Relaxed structures from a DFT study of these cases:
- an O vacancy with added H near the interface of amorphous Al2O3 on bixbyite In2O3(001)
- an O vacancy near the interface of amorphous Al2O3 on bixbyite In2O3(001)

They can include metastable forms and reference structures, such as a clean host or a free molecule. Learned potentials proposed many of the starting structures, and made any amorphous part.

A periodic cell (Al44HIn48O137, net moment 1 μB), relaxed in r2SCAN:
230
Lattice="10.1571 0 0 0 10.1571 0 0 0 26.5713" pbc="T T T"
H 1.138 1.085 0.135
O 1.905 4.476 0.146
O 6.506 3.948 0.161
O 3.953 9.342 0.318
In 2.616 7.703 0.953
In 0.073 4.923 1.065
In 0.123 9.792 1.124
In 7.832 2.653 1.192
In 2.756 2.855 1.179
In 5.315 5.389 1.199
In 7.587 7.692 1.159
In 5.256 0.511 1.334
O 9.246 1.219 2.125
O 1.171 6.41 2.123
O 4.202 3.998 2.224
O 6.307 9.049 2.151
O 3.978 6.745 2.289
O 1.701 9.148 2.367
O 3.597 1.328 2.482
O 8.74 4.12 2.488
O 6.754 6.282 2.505
O 9.05 8.614 2.476
O 1.357 3.616 2.612
O 6.459 1.697 2.659
In 2.637 5.224 3.33
In 7.801 0.087 3.382
In 9.972 2.674 3.698
In 0.463 7.727 3.671
In 5.487 7.711 3.677
In 4.891 2.668 3.788
In 2.632 0.143 3.982
In 7.773 5.207 4.068
O 3.97 8.709 4.73
O 1.338 1.701 4.823
O 6.428 3.663 4.833
O 9.081 6.794 4.807
O 8.732 1.26 4.884
O 3.637 4.126 4.903
O 1.71 6.341 4.878
O 6.757 9.161 4.868
O 6.303 6.42 5.235
O 1.225 9.102 5.188
O 4.07 1.314 5.25
O 9.199 4.019 5.263
In 0.14 0.486 6.236
In 2.669 2.695 6.239
In 7.764 2.689 6.248
In 0.138 5.574 6.242
In 2.656 7.773 6.22
In 7.736 7.763 6.229
In 5.208 9.958 6.213
In 5.207 4.892 6.255
O 6.313 1.358 7.183
O 1.257 4.042 7.217
O 4.087 6.439 7.201
O 9.171 9.11 7.183
O 3.626 9.206 7.539
O 1.703 1.274 7.582
O 6.79 4.125 7.569
O 8.722 6.354 7.564
O 6.397 8.747 7.633
O 9.103 1.723 7.656
O 4.011 3.657 7.675
O 1.327 6.815 7.651
In 7.738 0.163 8.409
In 2.675 5.245 8.445
In 0.486 2.703 8.774
In 5.564 2.708 8.786
In 4.853 7.794 8.758
In 9.944 7.788 8.77
In 2.673 0.172 9.11
In 7.761 5.251 9.105
O 6.412 6.835 9.848
O 6.79 1.289 9.949
O 4.007 1.745 9.942
O 9.114 3.678 9.883
O 1.323 8.766 9.895
O 8.715 9.223 9.947
O 1.708 4.136 10
O 3.629 6.386 9.978
O 6.362 4.072 10.323
O 9.19 6.447 10.346
O 4.085 9.161 10.32
O 1.248 1.375 10.364
In 5.193 0.543 11.322
In 7.792 2.725 11.282
In 0.143 4.898 11.312
In 5.252 5.626 11.29
In 2.677 7.832 11.302
In 7.723 7.804 11.284
In 0.112 10.009 11.303
In 2.671 2.696 11.353
O 4.133 4.057 12.185
O 6.276 9.148 12.241
O 9.189 1.391 12.389
O 1.235 6.446 12.356
O 6.426 1.831 12.631
O 6.805 6.384 12.626
O 8.768 4.136 12.665
O 4.026 6.904 12.699
O 9.089 8.782 12.657
O 1.676 9.21 12.667
O 1.377 3.671 12.788
O 3.621 1.335 12.862
In 7.678 0.155 13.419
In 2.741 5.296 13.397
In 4.935 2.787 13.827
In 0.402 7.763 13.802
In 9.996 2.757 13.933
In 5.509 7.783 13.931
In 7.896 5.344 14.165
In 2.548 0.1 14.27
O 3.926 4.362 14.842
O 8.941 7.004 14.915
O 6.972 9.003 14.883
O 4.146 9.1 15.021
O 1.079 1.454 15.117
O 6.74 3.616 15.056
O 8.69 1.151 15.202
O 5.8 1.312 15.186
O 6.138 6.213 15.281
O 2.125 6.318 15.254
O 9.373 4.185 15.39
O 1.11 8.941 15.448
Al 7.269 2.048 15.764
Al 7.985 8.104 15.934
Al 4.766 0.228 16.065
Al 10.136 0.21 16.102
Al 5.994 4.758 16.211
O 3.354 1.243 16.345
Al 3.104 5.004 16.296
O 1.66 3.934 16.461
Al 1.725 7.385 16.65
Al 1.905 2.141 16.764
Al 0.102 4.818 16.759
O 9.123 9.085 16.921
O 4.646 4.12 17.166
O 0.198 6.545 17.258
O 7.46 4.9 17.359
O 7.036 7.656 17.351
O 7.342 2.119 17.531
O 5.647 10.005 17.512
O 0.601 1.128 17.552
O 3.052 6.271 17.596
O 1.447 8.589 17.993
Al 9.849 8.127 18.322
Al 8.028 3.529 18.394
O 9.801 4.001 18.387
Al 7.443 6.323 18.372
O 2.414 2.824 18.543
Al 5.867 8.46 18.456
Al 4.141 3.229 18.582
Al 6.552 0.886 18.676
O 4.197 8.232 18.952
O 5.928 6.491 19.228
Al 0.736 0.715 19.278
Al 3.822 6.416 19.284
Al 2.586 8.76 19.299
O 5.016 1.839 19.358
O 8.761 6.964 19.409
Al 1.095 3.598 19.485
O 6.833 9.442 19.554
O 9.742 9.512 19.624
O 6.921 3.939 19.691
O 4.195 4.571 19.718
O 2.435 0.288 19.768
O 7.733 1.471 19.995
O 2.2 7.245 20.103
O 0.285 2.18 20.219
Al 5.891 5.273 20.595
Al 8.222 9.866 20.633
Al 3.958 0.999 20.732
O 1.821 4.704 20.681
Al 6.514 2.576 20.868
O 4.38 6.326 21.208
Al 8.494 6.818 21.208
Al 1.553 6.326 21.436
O 3.112 2.386 21.55
Al 3.617 4.19 21.508
Al 9.315 2.278 21.631
O 5.604 1.189 21.662
O 7.25 5.715 21.683
O 3.747 9.452 21.713
O 5.445 3.911 21.774
O 7.855 8.398 21.77
O 9.994 6.165 21.924
O 9.129 0.542 22.024
O 7.787 2.979 22.07
Al 4.017 7.709 22.209
O 0.221 3.359 22.619
O 2.362 7.309 22.744
O 1.463 0.883 22.905
Al 1.903 2.745 22.944
Al 6.909 4.226 23.061
O 2.823 4.377 23.125
Al 2.921 10.113 23.116
Al 9.943 4.978 23.338
Al 6.937 8.29 23.327
Al 10.124 0.033 23.383
Al 5.824 1.179 23.386
O 5.218 7.755 23.52
O 0.129 8.537 23.927
O 4.217 0.804 23.98
O 6.923 10.006 23.968
O 6.177 2.709 24.144
O 8.418 4.69 24.103
O 6.102 5.373 24.146
O 7.962 7.374 24.398
O 0.898 5.798 24.457
Al 1.756 7.624 24.49
O 2.565 9.302 24.609
O 1.714 2.833 24.742
O 9.436 1.008 24.76
Al 4.856 6.338 24.91
Al 2.434 4.759 25.009
Al 7.498 5.801 25.223
O 3.15 6.734 25.315
Al 7.883 0.315 25.406
Al 9.45 7.761 25.389
Al 3.622 0.244 25.568
Al 0.309 2.233 25.566
Al 5.331 3.178 25.617
O 4.205 4.546 25.566
O 4.176 1.858 26.345
O 6.065 6.716 26.265
O 0.905 8.013 26.257
O 8.607 9.12 26.313
O 6.873 1.143 26.52
O 9.486 3.219 26.545
O 8.803 6.323 26.501

A periodic cell (Al44HIn48O137, net moment 1 μB), relaxed in r2SCAN:
230
Lattice="10.1571 0 0 0 10.1571 0 0 0 26.5713" pbc="T T T"
O 9.363 3.287 0.08
O 6.326 3.928 0.163
O 1.89 4.489 0.213
O 3.979 9.374 0.326
H 1.397 1.132 0.433
In 2.627 7.759 1.005
In 0.188 9.901 1.109
In 2.582 2.733 1.194
In 7.731 2.658 1.237
In 0.042 4.91 1.185
In 7.626 7.748 1.173
In 5.324 5.418 1.301
In 5.244 0.524 1.366
O 9.2 1.248 2.146
O 1.167 6.428 2.14
O 4.099 3.995 2.18
O 6.312 9.061 2.167
O 3.981 6.774 2.333
O 1.71 9.153 2.429
O 3.595 1.324 2.517
O 8.658 4.117 2.543
O 6.777 6.327 2.524
O 9.083 8.669 2.459
O 1.282 3.63 2.65
O 6.424 1.707 2.697
In 2.614 5.224 3.327
In 7.804 0.09 3.391
In 9.917 2.667 3.733
In 5.49 7.74 3.704
In 0.456 7.755 3.68
In 4.838 2.694 3.781
In 2.625 0.147 4.022
In 7.748 5.223 4.113
O 1.313 1.705 4.834
O 6.391 3.67 4.842
O 9.07 6.813 4.812
O 3.968 8.719 4.761
O 8.705 1.258 4.915
O 3.608 4.137 4.906
O 1.695 6.348 4.883
O 6.753 9.174 4.884
O 1.214 9.107 5.225
O 4.054 1.329 5.273
O 9.169 4.026 5.296
O 6.285 6.431 5.255
In 2.647 2.699 6.248
In 0.129 5.581 6.246
In 2.643 7.771 6.232
In 7.727 7.772 6.245
In 5.192 9.968 6.23
In 0.124 0.488 6.256
In 7.733 2.691 6.264
In 5.184 4.893 6.263
O 6.295 1.36 7.203
O 1.239 4.043 7.22
O 4.071 6.438 7.208
O 9.157 9.111 7.2
O 1.689 1.274 7.592
O 6.765 4.128 7.576
O 8.708 6.354 7.568
O 6.383 8.751 7.644
O 3.613 9.204 7.552
O 9.082 1.723 7.669
O 3.993 3.657 7.681
O 1.314 6.813 7.662
In 7.724 0.162 8.423
In 2.657 5.241 8.449
In 0.473 2.699 8.778
In 5.543 2.705 8.795
In 4.841 7.79 8.762
In 9.931 7.784 8.777
In 2.659 0.164 9.116
In 7.749 5.245 9.105
O 6.399 6.827 9.847
O 3.994 1.73 9.94
O 9.097 3.668 9.879
O 1.311 8.759 9.899
O 6.77 1.28 9.963
O 1.697 4.124 9.997
O 3.616 6.377 9.977
O 8.702 9.217 9.956
O 6.353 4.061 10.322
O 9.174 6.439 10.346
O 4.075 9.151 10.327
O 1.234 1.365 10.369
In 5.182 0.53 11.331
In 2.664 2.679 11.349
In 7.773 2.71 11.284
In 0.127 4.883 11.3
In 5.237 5.61 11.283
In 2.668 7.821 11.3
In 7.709 7.797 11.282
In 0.102 9.999 11.309
O 4.131 4.03 12.168
O 1.221 6.43 12.338
O 6.265 9.133 12.253
O 9.168 1.373 12.387
O 8.751 4.119 12.648
O 6.791 6.371 12.617
O 6.419 1.814 12.652
O 4.019 6.883 12.692
O 9.076 8.771 12.66
O 1.669 9.19 12.667
O 1.356 3.653 12.764
O 3.625 1.304 12.854
In 7.663 0.134 13.435
In 2.729 5.271 13.359
In 4.922 2.747 13.849
In 0.387 7.74 13.786
In 9.988 2.733 13.911
In 5.51 7.758 13.925
In 7.88 5.326 14.14
In 2.576 0.058 14.267
O 3.846 4.282 14.803
O 8.922 6.987 14.896
O 6.965 8.981 14.91
O 4.155 9.035 15.029
O 1.082 1.415 15.06
O 6.728 3.595 15.079
O 8.693 1.133 15.207
O 5.813 1.26 15.219
O 2.126 6.29 15.223
O 6.129 6.191 15.273
O 9.344 4.17 15.35
O 1.115 8.899 15.437
Al 7.269 2.026 15.769
Al 7.989 8.078 15.954
Al 4.796 0.142 16.09
Al 10.143 0.176 16.066
Al 6.034 4.766 16.235
O 3.368 1.177 16.27
Al 3.067 4.959 16.255
O 1.623 3.886 16.415
Al 1.702 7.357 16.611
Al 1.933 2.098 16.686
Al 0.085 4.805 16.702
O 9.148 9.061 16.92
O 4.646 4.123 17.104
O 0.16 6.535 17.202
O 7.454 4.901 17.397
O 7.07 7.619 17.388
O 0.651 1.083 17.488
O 7.33 2.085 17.544
O 2.888 6.163 17.6
O 5.588 9.915 17.603
O 1.506 8.545 17.991
O 9.782 3.973 18.307
Al 9.911 8.103 18.326
Al 8.023 3.505 18.386
Al 7.598 6.329 18.416
O 2.486 2.783 18.452
Al 4.193 3.226 18.524
Al 5.888 8.323 18.594
Al 6.567 0.833 18.684
O 4.187 7.99 18.993
Al 0.796 0.668 19.198
Al 1.116 3.58 19.318
Al 2.645 8.73 19.312
O 5.073 1.871 19.371
Al 3.364 6.222 19.351
O 8.937 6.925 19.443
O 6.269 6.634 19.483
O 4.33 4.589 19.636
O 6.864 9.447 19.601
O 9.786 9.501 19.583
O 2.509 0.283 19.717
O 6.981 3.932 19.734
O 7.803 1.493 20.017
O 0.335 2.144 20.066
O 1.929 4.892 20.204
O 2.111 7.346 20.243
Al 5.955 5.313 20.609
Al 8.303 9.776 20.64
Al 3.937 1.036 20.728
Al 6.452 2.566 20.85
O 4.259 6.254 21.236
Al 8.582 6.736 21.234
Al 9.161 2.231 21.338
Al 3.65 4.28 21.384
O 3.078 2.496 21.502
Al 1.677 6.233 21.577
O 5.551 1.2 21.657
O 3.713 9.513 21.75
O 5.422 3.94 21.783
O 7.344 5.616 21.787
O 7.926 8.325 21.774
O 9.202 0.536 21.955
O 10.089 6.147 21.981
O 7.692 2.841 22.117
O 0.051 3.427 22.202
Al 3.998 7.74 22.198
O 2.388 4.715 22.645
Al 1.689 2.917 22.704
O 2.39 7.411 22.837
O 1.479 1.096 23.043
Al 2.914 0.075 23.149
Al 6.914 4.152 23.052
Al 10.15 4.954 23.342
Al 7.004 8.215 23.328
Al 10.097 0.224 23.432
Al 5.867 1.161 23.374
O 5.268 7.653 23.465
O 6.931 9.947 23.95
O 4.263 0.836 24.004
O 0.122 8.741 23.992
O 6.189 2.685 24.173
O 8.635 4.421 24.241
O 6.235 5.288 24.216
O 1.077 3.538 24.407
O 8.045 7.261 24.378
Al 1.773 7.792 24.529
O 0.769 6.118 24.571
O 2.57 9.414 24.639
O 9.233 1.263 24.674
Al 4.856 6.273 24.85
Al 9.601 3.001 24.999
O 4.02 4.519 25.096
Al 2.252 5.021 25.16
Al 7.534 5.781 25.318
Al 7.854 0.311 25.412
O 3.144 6.781 25.386
Al 9.528 7.73 25.372
Al 5.184 3.23 25.529
Al 3.638 0.302 25.601
O 4.086 1.935 26.319
O 6.032 6.662 26.256
O 0.933 8.136 26.315
O 8.625 9.122 26.268
O 6.84 1.105 26.551
O 8.804 6.326 26.563

A periodic cell (Al44HIn48O137, charge +1), relaxed in r2SCAN:
230
Lattice="10.1571 0 0 0 10.1571 0 0 0 26.5713" pbc="T T T"
O 6.65 4.175 0.033
O 3.693 9.588 0.224
H 1.078 1.099 0.377
In 2.909 2.942 1.018
In 0.062 4.862 0.971
In 2.577 7.9 0.96
In 5.25 5.49 1.133
In 7.582 7.761 1.144
In 5.221 0.551 1.182
In 7.784 2.702 1.165
In 0.049 9.933 1.166
O 1.174 6.384 2.011
O 6.243 9.108 2.099
O 9.173 1.297 2.196
O 4.209 4.093 2.244
O 3.931 6.851 2.234
O 3.585 1.391 2.438
O 1.381 3.657 2.407
O 1.614 9.181 2.399
O 8.732 4.161 2.467
O 6.714 6.337 2.47
O 9.006 8.683 2.483
O 6.394 1.757 2.597
In 2.612 5.255 3.282
In 7.719 0.171 3.368
In 9.973 2.736 3.642
In 0.429 7.74 3.619
In 5.46 7.765 3.636
In 4.852 2.695 3.753
In 2.613 0.203 3.943
In 7.734 5.239 4.026
O 3.94 8.746 4.7
O 1.313 1.768 4.774
O 6.395 3.693 4.809
O 1.674 6.378 4.815
O 9.053 6.823 4.772
O 6.718 9.196 4.839
O 8.699 1.303 4.883
O 3.588 4.159 4.881
O 4.039 1.343 5.231
O 9.18 4.056 5.223
O 6.27 6.455 5.2
O 1.204 9.147 5.16
In 0.107 0.521 6.199
In 2.644 2.727 6.223
In 7.744 2.721 6.225
In 5.181 4.917 6.227
In 0.108 5.603 6.213
In 2.624 7.809 6.184
In 7.709 7.792 6.199
In 5.176 9.985 6.198
O 6.29 1.38 7.16
O 1.228 4.072 7.194
O 4.052 6.463 7.165
O 9.143 9.134 7.152
O 1.681 1.294 7.549
O 6.768 4.15 7.544
O 8.692 6.378 7.536
O 3.601 9.224 7.516
O 9.082 1.75 7.638
O 1.298 6.842 7.605
O 6.369 8.765 7.604
O 3.994 3.682 7.651
In 7.719 0.182 8.39
In 2.647 5.267 8.423
In 4.832 7.805 8.739
In 9.918 7.807 8.749
In 0.469 2.718 8.76
In 5.545 2.724 8.772
In 2.649 0.183 9.091
In 7.746 5.263 9.09
O 6.392 6.845 9.829
O 6.771 1.302 9.927
O 3.99 1.748 9.915
O 9.096 3.685 9.87
O 3.611 6.398 9.949
O 1.307 8.769 9.873
O 8.696 9.23 9.924
O 1.691 4.143 9.974
O 1.23 1.377 10.338
O 6.351 4.081 10.3
O 9.177 6.45 10.318
O 4.066 9.169 10.297
In 5.178 0.543 11.313
In 2.661 2.696 11.339
In 7.778 2.728 11.278
In 0.126 4.898 11.306
In 5.238 5.628 11.28
In 2.665 7.837 11.294
In 7.707 7.805 11.277
In 0.098 10.009 11.296
O 4.122 4.054 12.16
O 6.265 9.148 12.231
O 1.227 6.444 12.339
O 9.174 1.386 12.381
O 6.413 1.826 12.613
O 6.797 6.376 12.617
O 9.081 8.773 12.638
O 8.759 4.13 12.659
O 4.018 6.896 12.683
O 1.667 9.211 12.653
O 3.609 1.325 12.843
O 1.356 3.661 12.762
In 7.662 0.143 13.426
In 2.728 5.284 13.387
In 4.929 2.768 13.827
In 0.393 7.758 13.797
In 9.997 2.739 13.941
In 5.506 7.755 13.938
In 7.891 5.325 14.169
In 2.544 0.086 14.275
O 3.881 4.3 14.817
O 8.943 6.985 14.907
O 6.979 8.963 14.881
O 4.149 9.086 15.006
O 1.08 1.436 15.134
O 6.742 3.591 15.058
O 8.693 1.124 15.198
O 5.811 1.278 15.168
O 2.129 6.289 15.245
O 6.13 6.165 15.287
O 9.378 4.161 15.397
O 1.105 8.924 15.44
Al 7.272 2.024 15.765
Al 7.997 8.078 15.946
Al 4.775 0.202 16.066
Al 10.142 0.189 16.125
Al 6.037 4.723 16.25
Al 3.109 4.955 16.285
O 3.363 1.218 16.355
O 1.661 3.898 16.476
Al 1.725 7.334 16.653
Al 1.91 2.112 16.788
Al 0.103 4.773 16.788
O 9.129 9.062 16.938
O 4.657 4.079 17.159
O 0.195 6.507 17.265
O 7.497 4.849 17.388
O 7.058 7.602 17.364
O 7.345 2.097 17.525
O 5.675 9.963 17.5
O 0.609 1.104 17.589
O 3.061 6.215 17.584
O 1.463 8.545 17.985
Al 9.864 8.109 18.339
Al 8.063 3.461 18.441
O 9.836 3.96 18.438
Al 7.469 6.276 18.397
Al 5.896 8.432 18.459
O 2.422 2.802 18.573
Al 4.158 3.181 18.584
Al 6.567 0.857 18.672
O 4.225 8.165 18.937
O 5.944 6.436 19.249
Al 0.776 0.707 19.332
O 5.028 1.778 19.33
Al 3.849 6.347 19.255
Al 2.616 8.715 19.282
O 8.78 6.925 19.436
Al 1.133 3.567 19.552
O 6.858 9.417 19.563
O 9.78 9.495 19.648
O 6.955 3.921 19.724
O 4.208 4.507 19.736
O 2.479 0.245 19.754
O 7.771 1.46 19.952
O 2.225 7.163 20.057
O 0.336 2.173 20.329
Al 5.898 5.217 20.608
Al 8.258 9.87 20.641
Al 4.046 0.953 20.713
O 1.867 4.622 20.837
Al 6.64 2.552 20.91
Al 8.5 6.769 21.232
O 4.395 6.213 21.251
Al 1.546 6.302 21.408
O 3.193 2.312 21.57
Al 3.648 4.103 21.582
O 3.862 9.368 21.61
O 5.713 1.165 21.662
Al 9.457 2.249 21.811
O 5.497 3.861 21.806
O 7.214 5.719 21.752
O 7.93 8.377 21.77
O 9.995 6.05 21.921
O 9.115 0.529 22.085
O 7.929 3.041 22.074
Al 4.072 7.656 22.137
O 1.5 0.685 22.646
O 2.392 7.282 22.672
O 0.375 3.197 22.978
Al 2.968 9.96 23.001
Al 2.093 2.451 23.086
Al 6.923 4.243 23.068
Al 7.061 8.328 23.328
Al 5.839 1.153 23.408
O 2.968 4.079 23.371
Al 9.977 4.917 23.393
O 5.32 7.794 23.431
Al 0.037 10.146 23.399
O 4.205 0.763 23.862
O 0.095 8.47 23.898
O 6.99 10.016 23.997
O 6.215 2.706 24.131
O 8.403 4.712 24.118
O 5.954 5.247 24.306
O 0.986 5.789 24.395
O 7.924 7.306 24.448
Al 1.764 7.608 24.426
O 2.588 9.213 24.495
O 9.566 1.004 24.788
O 2.028 1.791 24.846
Al 5.013 6.668 24.817
Al 2.583 4.915 24.976
O 3.267 6.655 25.126
Al 7.996 0.363 25.397
Al 3.313 0.54 25.424
Al 7.478 5.675 25.363
Al 9.461 7.721 25.388
Al 5.382 3.386 25.531
Al 0.489 2.316 25.617
O 4.062 4.482 26.037
O 1.569 3.903 26.157
O 0.976 7.885 26.161
O 4.35 1.941 26.282
O 6.056 6.875 26.271
O 8.676 9.116 26.314
O 9.397 3.152 26.5
O 8.813 6.308 26.54
O 6.982 1.126 26.55

A periodic cell (Al44HIn48O137, charge +1), relaxed in r2SCAN:
230
Lattice="10.1571 0 0 0 10.1571 0 0 0 26.5713" pbc="T T T"
O 6.608 4.125 0.071
O 3.822 9.414 0.271
In 0.043 4.888 0.993
In 2.508 7.867 1.009
In 2.849 2.861 1.128
In 5.251 5.486 1.129
In 0.284 0.107 1.156
In 5.249 0.52 1.244
In 7.769 2.718 1.228
In 7.66 7.793 1.174
O 1.154 6.391 2.04
O 6.288 9.102 2.136
O 4.201 4.067 2.232
O 9.164 1.39 2.278
O 3.925 6.822 2.253
O 1.365 3.691 2.443
O 3.615 1.351 2.479
O 8.731 4.208 2.496
O 6.723 6.355 2.466
O 9.082 8.787 2.461
O 1.673 9.184 2.464
O 6.399 1.745 2.634
In 2.623 5.277 3.302
In 7.778 0.163 3.395
In 0.419 7.796 3.628
In 5.471 7.768 3.639
In 9.968 2.78 3.703
In 4.868 2.704 3.778
In 2.633 0.194 4.004
In 7.733 5.27 4.042
O 3.967 8.742 4.734
O 1.326 1.785 4.795
O 6.404 3.707 4.827
O 1.673 6.403 4.827
O 9.055 6.853 4.782
O 8.706 1.312 4.939
O 3.599 4.172 4.89
O 6.735 9.206 4.86
O 6.275 6.467 5.215
O 1.214 9.162 5.212
O 4.053 1.356 5.261
O 9.172 4.085 5.259
In 0.115 0.537 6.231
In 2.651 2.741 6.238
In 5.188 4.929 6.241
In 0.118 5.629 6.222
In 2.633 7.814 6.203
In 7.716 7.808 6.215
In 5.194 9.989 6.214
In 7.746 2.732 6.251
O 6.295 1.39 7.184
O 1.232 4.086 7.205
O 4.059 6.47 7.182
O 9.149 9.146 7.179
O 8.697 6.389 7.548
O 3.61 9.233 7.534
O 1.69 1.311 7.57
O 6.768 4.161 7.562
O 1.306 6.851 7.627
O 6.378 8.774 7.627
O 9.086 1.763 7.673
O 3.998 3.693 7.665
In 7.726 0.191 8.408
In 2.651 5.275 8.434
In 0.477 2.731 8.773
In 5.547 2.731 8.784
In 4.837 7.813 8.75
In 9.921 7.815 8.761
In 2.654 0.189 9.102
In 7.751 5.272 9.1
O 6.395 6.849 9.839
O 6.773 1.307 9.943
O 3.994 1.754 9.927
O 9.101 3.696 9.883
O 1.31 8.777 9.884
O 8.698 9.237 9.943
O 1.698 4.15 9.988
O 3.616 6.403 9.961
O 6.356 4.085 10.312
O 9.181 6.458 10.331
O 4.068 9.173 10.311
O 1.234 1.384 10.354
In 5.183 0.546 11.318
In 2.663 2.698 11.346
In 7.782 2.731 11.283
In 0.129 4.903 11.312
In 5.24 5.631 11.284
In 2.667 7.84 11.298
In 7.71 7.809 11.284
In 0.101 10.014 11.304
O 4.126 4.054 12.165
O 6.265 9.148 12.238
O 1.23 6.445 12.341
O 9.176 1.388 12.387
O 6.418 1.828 12.621
O 6.799 6.377 12.622
O 8.765 4.13 12.666
O 4.019 6.898 12.688
O 9.081 8.777 12.651
O 1.666 9.209 12.659
O 1.363 3.664 12.773
O 3.613 1.326 12.85
In 7.663 0.143 13.428
In 2.734 5.285 13.385
In 4.934 2.768 13.826
In 0.391 7.753 13.796
In 10 2.738 13.94
In 5.507 7.756 13.936
In 7.89 5.322 14.17
In 2.547 0.082 14.271
O 3.902 4.315 14.818
O 8.942 6.978 14.91
O 6.974 8.965 14.883
O 4.148 9.082 15.01
O 1.081 1.427 15.127
O 6.744 3.589 15.057
O 8.694 1.117 15.201
O 5.814 1.28 15.171
O 2.118 6.278 15.239
O 6.134 6.169 15.286
O 9.372 4.148 15.405
O 1.107 8.913 15.442
Al 7.278 2.023 15.764
Al 7.987 8.069 15.941
Al 4.777 0.203 16.059
Al 10.138 0.177 16.115
Al 6.021 4.72 16.236
Al 3.108 4.95 16.279
O 3.366 1.218 16.351
O 1.663 3.891 16.47
Al 1.725 7.334 16.639
Al 1.907 2.103 16.776
Al 0.107 4.769 16.781
O 9.124 9.048 16.931
O 4.655 4.066 17.156
O 0.2 6.499 17.262
O 7.483 4.849 17.381
O 7.039 7.6 17.358
O 7.36 2.088 17.528
O 5.671 9.97 17.498
O 0.607 1.09 17.574
O 3.072 6.216 17.566
O 1.459 8.536 17.98
Al 9.86 8.086 18.325
Al 8.058 3.472 18.424
O 9.834 3.955 18.431
Al 7.446 6.274 18.389
Al 5.885 8.439 18.443
O 2.421 2.783 18.56
Al 4.156 3.161 18.575
Al 6.582 0.851 18.668
O 4.225 8.159 18.939
Al 3.859 6.331 19.237
O 5.923 6.415 19.246
Al 0.774 0.676 19.305
O 5.043 1.769 19.334
Al 2.61 8.687 19.278
O 8.763 6.913 19.421
Al 1.13 3.546 19.536
O 6.855 9.405 19.552
O 9.777 9.47 19.634
O 2.475 0.219 19.743
O 6.948 3.895 19.715
O 4.202 4.493 19.721
O 7.774 1.438 19.976
O 2.23 7.128 20.037
O 0.332 2.141 20.298
Al 5.898 5.194 20.604
Al 8.256 9.833 20.63
Al 4.042 0.911 20.695
O 1.863 4.597 20.829
Al 6.595 2.527 20.898
Al 8.49 6.749 21.218
O 4.385 6.175 21.269
Al 1.541 6.285 21.396
O 3.175 2.29 21.493
Al 3.652 4.096 21.555
O 3.845 9.349 21.611
O 5.683 1.137 21.666
Al 9.38 2.216 21.731
O 7.215 5.688 21.733
O 5.479 3.836 21.794
O 7.924 8.357 21.758
O 9.987 6.036 21.892
O 9.118 0.496 22.059
O 7.871 2.996 22.081
Al 4.077 7.634 22.136
O 2.379 7.295 22.643
O 1.505 0.666 22.685
Al 2.006 2.454 22.892
O 0.327 3.171 22.856
Al 2.97 9.925 23.022
Al 6.905 4.215 23.079
O 2.945 3.987 23.337
Al 9.96 4.877 23.347
Al 7.079 8.32 23.332
Al 5.852 1.125 23.41
O 5.333 7.8 23.42
Al 0.007 10.132 23.391
O 4.239 0.672 23.901
O 0.111 8.47 23.905
O 7.02 10.011 23.998
O 6.172 2.685 24.141
O 8.406 4.675 24.109
O 5.987 5.257 24.277
O 1.025 5.695 24.309
O 7.957 7.282 24.419
Al 1.769 7.531 24.409
O 2.593 9.164 24.523
O 9.564 1.032 24.764
O 2.051 1.799 24.799
Al 5.04 6.65 24.798
Al 2.596 4.875 24.936
O 3.298 6.583 25.033
H 2.657 2.455 25.179
Al 7.49 5.689 25.338
Al 8.003 0.348 25.434
Al 9.473 7.734 25.407
Al 3.45 0.301 25.479
Al 5.379 3.28 25.598
Al 0.418 2.271 25.725
O 4.048 4.391 25.992
O 1.575 3.802 26.131
O 1.019 7.68 26.101
O 4.266 1.835 26.289
O 6.071 6.846 26.258
O 8.662 9.095 26.293
O 6.958 1.154 26.548
O 9.354 3.197 26.532
O 8.808 6.297 26.539
